Calculated properties

formula  space group  functional  remark  ΔE_mix vs. I4/m Sr2HfTiO6 and I4/m Pb2HfTiO6 [meV/atom]
TiHfPbSrO6  I-4  MS2  doubtful: it includes the strain energy of another functional's geometry  -1.768